- amorphous InGaO_x (In/Ga = 1/2), O atom (bonded to 1 In and 2 Ga; 3.94 Å from the defect) at an O vacancy (charge +2; the missing O was bonded to 1 In and 2 Ga; nearest metals In at 2.4 Å, Ga at 2.5 Å, Ga at 2.6 Å, Ga at 2.8 Å and Ga at 3.2 Å): HSE06 on r²SCAN geometries (remark: such values missed their lab check; a learned potential made the glass; includes a lasting rearrangement of the glass) nuclear quadrupole coupling constant C_Q of ¹⁷O 5.35 MHz
- amorphous GaZnO_x (Ga/Zn = 2/1), O atom (bonded to 2 Ga and 1 Zn; 2.88 Å from the defect) at interstitial H (charge +1; as a hydroxyl; nearest metals Zn at 2.3 Å, Ga at 2.4 Å, Zn at 2.5 Å, Ga at 2.7 Å and Ga at 3.2 Å): LAK on r²SCAN geometries (remark: such values missed their lab check; a learned potential made the glass; includes a lasting rearrangement of the glass) nuclear quadrupole coupling constant C_Q of ¹⁷O 5.89 MHz
- amorphous indium gallium zinc oxide with an atomic ratio of In:Ga:Zn = 2:3:1, O atom (bonded to 1 In, 2 Ga and 1 Zn; 2.55 Å from the defect) at an O vacancy (charge 0; the missing O was bonded to 1 In and 2 Ga; nearest metals Ga at 1.5 Å, In at 1.9 Å, Ga at 2.4 Å, Ga at 3.3 Å and Ga at 3.7 Å): r²SCAN (remark: such values missed their lab check; a learned potential made the glass) nuclear quadrupole coupling constant C_Q of ¹⁷O -2.04 MHz, electric-field-gradient (EFG) asymmetry η 0.51
- amorphous indium gallium zinc oxide with an atomic ratio of In:Ga:Zn = 1:4:1, O atom (bonded to 1 In, 2 Ga and 1 Zn; 3.31 Å from the defect) at an O vacancy (charge 0; the missing O was bonded to 1 In, 1 Ga and 1 Zn; nearest metals Ga at 1.5 Å, In at 1.8 Å, Zn at 2.5 Å, Ga at 3.3 Å and Ga at 3.5 Å): HSE06 on r²SCAN geometries (remark: such values missed their lab check; a learned potential made the glass) nuclear quadrupole coupling constant C_Q of ¹⁷O 1.93 MHz
- amorphous GaZnO_x (Ga/Zn = 1/1), O atom (bonded to 2 Ga and 1 Zn; 3.10 Å from the defect) at an O vacancy holding one H (charge +1; as H on metal; the missing O was bonded to 1 Ga and 2 Zn; nearest metals Zn at 1.6 Å, Zn at 1.9 Å, Ga at 2.8 Å, Ga at 3.2 Å and Ga at 3.4 Å): LAK on r²SCAN geometries (remark: such values missed their lab check; a learned potential made the glass; includes a lasting rearrangement of the glass; the sign means little, as η is near 1) nuclear quadrupole coupling constant C_Q of ¹⁷O -3.76 MHz
- amorphous indium gallium zinc oxide with an atomic ratio of In:Ga:Zn = 3:2:1, O atom (bonded to 1 In and 2 Ga; 2.70 Å from the defect) at an O vacancy with two H 2.1 and 4.1 Å away (charge +2; as one H on metal and a hydroxyl; the missing O was bonded to 1 In and 2 Ga; the metals nearest to the vacant site are Ga at 2.4 Å, In at 2.5 Å, Ga at 2.6 Å, In at 3.2 Å and In at 3.3 Å): HSE06 on r²SCAN geometries (remark: such values missed their lab check; a learned potential made the glass; the sign means little, as η is near 1) nuclear quadrupole coupling constant C_Q of ¹⁷O 4.31 MHz
- amorphous InGaO_x (In/Ga = 1/5), O atom (bonded to 3 Ga; 2.92 Å from the defect) at an O vacancy holding one H (charge -1; as H on metal; the missing O was bonded to 3 Ga; nearest metals Ga at 1.8 Å, Ga at 1.8 Å, Ga at 2.6 Å, Ga at 3.4 Å and Ga at 3.5 Å): HSE06 on r²SCAN geometries (remark: such values missed their lab check; a learned potential made the glass; metals trap two of the electrons, and in HSE06 such forms are almost never as stable as charge +1; includes a lasting rearrangement of the glass) nuclear quadrupole coupling constant C_Q of ¹⁷O 5.80 MHz
- amorphous In-Ga oxide (In:Ga = 2:1), O atom (bonded to 3 In and 1 Ga at 1.90 to 2.26 Å), defect-free, quenched sample 6: r²SCAN with semicore states (remark: such values missed their lab check; a learned potential made the glass) nuclear quadrupole coupling constant C_Q of ¹⁷O 1.96 MHz
- amorphous In-Ga-Zn oxide (In:Ga:Zn = 3:1:1), O atom (bonded to 3 In at 2.08 to 2.13 Å) (the lower in coupling of 2 such), defect-free, quenched sample 8: LAK on r²SCAN geometries (remark: such values missed their lab check; a learned potential made the glass) nuclear quadrupole coupling constant C_Q of ¹⁷O 4.50 MHz
- amorphous GaZnO_x (Ga/Zn = 5/1), O atom (bonded to 3 Ga at 1.85 to 1.87 Å), quenched structure 8, no defects: r²SCAN with semicore states (remark: such values missed their lab check; a learned potential made the glass) nuclear quadrupole coupling constant C_Q of ¹⁷O 6.01 MHz
- amorphous InZnO_x (In/Zn = 5/1), O atom (bonded to 3 In and 1 Zn; 3.22 Å from the defect) at an O vacancy holding one H (charge -1; as H on metal; the missing O was bonded to 4 In; nearest metals In at 2.0 Å, In at 2.2 Å, In at 2.3 Å, In at 2.4 Å and Zn at 3.3 Å): r²SCAN (remark: such values missed their lab check; a learned potential made the glass; it may ionize in a larger cell; metals trap two of the electrons, and in HSE06 such forms are almost never as stable as charge +1) nuclear quadrupole coupling constant C_Q of ¹⁷O 3.09 MHz, electric-field-gradient (EFG) asymmetry η 0.13